Computed values

* Cd₂Hg₃Zn₂Te₇ (Cm), neutral V_Te (site 2 of 7), cell size N_atoms = 42: DFT (PBEsol) calculated energy gap between occupied and unoccupied states 0.000 eV
* In₅As₂Sb₃ (Cm), neutral In_Sb (site 1 of 2), cell size N_atoms = 30: DFT (r2SCAN) calculated energy gap between occupied and unoccupied states 0.000 eV
* AgFeF₄ (Cmcm), Ru_Fe, 1/6 substitution: HSE12s (remark: not the ground state) calculated energy gap between occupied and unoccupied states 2.872 eV, total magnetic moment per cell 26 μ_B, maximum site-projected spin moment 4.340 μ_B
* RuGaF6 (R-3), neutral F vacancy, 32-atom cell: hybrid DFT (HSE06) calculated energy gap between occupied and unoccupied states 1.373 eV, total magnetic moment per cell 5 μ_B, maximum site-projected spin moment 1.401 μ_B
* WSTe (P6̄m2), P_Te, 1/8 substitution: r2SCAN+D3(BJ)-ATM calculated energy gap between occupied and unoccupied states 0.000 eV
* In₄Al₃P₄As₃ (P1), neutral P_In (site 4 of 4), cell size N_atoms = 28: SCAN calculated energy gap between occupied and unoccupied states 0.280 eV
* CsPbI₃ (Cmcm), neutral I_Pb, cell size N_atoms = 30: MGGAC calculated energy gap between occupied and unoccupied states 0.000 eV
* KSb2Se4 (P-1), neutral Se-on-Sb antisite (5-fold site), 28-atom cell: hybrid DFT (HSE06) calculated energy gap between occupied and unoccupied states 0.664 eV, total magnetic moment per cell 1 μ_B, maximum site-projected spin moment 0.322 μ_B
* InAlBi₂ (I4̄2d), Ge_In, 1/8 substitution: DFT (PBEsol) calculated energy gap between occupied and unoccupied states 0.000 eV
* HfSeTe (I4̄m2), Sb_Se, 1/8 substitution: DFT (PBEsol) calculated energy gap between occupied and unoccupied states 0.000 eV
* Ga₂AlNP₂ (P3m1), Si_Al (next to 4 P), 1/6 substitution: DFT (PBEsol) calculated energy gap between occupied and unoccupied states 0.000 eV
* LiH2AsOF6 (Imma), neutral H vacancy, 44-atom cell: DD-RSH-CAM calculated energy gap between occupied and unoccupied states 10.44 eV, total magnetic moment per cell 1 μ_B
* InGaAlP₃ (Pm), Pb_Ga (site 1 of 2), 1/4 substitution: vdW-DF-cx calculated energy gap between occupied and unoccupied states 0.000 eV
* CrAl (Pnma), neutral V_Cr (next to 8 Al and 6 Cr), cell size N_atoms = 32: DFT (LDA) (remark: doubtful: the moment doesn't fit the electron count, so bands are partly filled on this k-mesh) calculated energy gap between occupied and unoccupied states 0.000 eV
* ZnTe (P6₄22), Hg_Zn, 8.33% Hg doping: DFT (LDA) calculated energy gap between occupied and unoccupied states 0.199 eV
* TaNbP₂ (Pc), O_P (next to 1 Nb and 5 Ta), 1/16 substitution: hybrid DFT (HSE06) calculated energy gap between occupied and unoccupied states 0.000 eV